{"formula": "Cu3Nb2O8", "sg": "P-1", "case": "Cr incorporated on the Cu sublattice (Cr(Cu)) (site 1 of 2), on 1 of 6 sublattice sites", "xc": "r²SCAN+rVV10", "remark": "not the ground state", "total spin moment per cell [μ_B]": 7, "largest atomic spin magnetic moment [μ_B]": 2.525}
{"formula": "CaPb2Br6", "case": "neutral Pb-on-Br antisite (next to 3 Pb) in a sheet, 27-atom cell", "xc": "r²SCAN+rVV10", "total spin moment per cell [μ_B]": 1, "largest atomic spin magnetic moment [μ_B]": 0.332}